Simulation summary

| Formula | Space group | Case | Method | Remark | Average local moment magnitude [μB] | Largest local magnetic moment magnitude [μB] |
|---|---|---|---|---|---|---|
| Al | Fm-3m | randomly placed Co atoms on Al sites, 12.0 per 100 lattice sites, begun with parallel moments | LDA on PBEsol geometries | - | 0.00 | 0.00 |
| Ni3Al | Pm-3m | randomly placed Ni vacancies, 2.9 per 100 lattice sites, or 4% of the Ni sites, begun with parallel moments | LDA on PBEsol geometries | any ferromagnetism of this host is weak, and may not be real | 0.07 | 0.14 |
| Cu | #225 | random distribution of Mo on the Cu sublattice, 2.9 per 100 lattice sites, begun with parallel moments | LDA on PBEsol geometries | relaxed without spin | 0.00 | 0.00 |
| RuAl | #221 | random distribution of Ru on the Al sublattice, 2.8 per 100 lattice sites, or 6% of the Al sites, begun with parallel moments | r2SCAN on PBEsol geometries | this functional tends to overestimate metals' moments | 0.06 | 1.53 |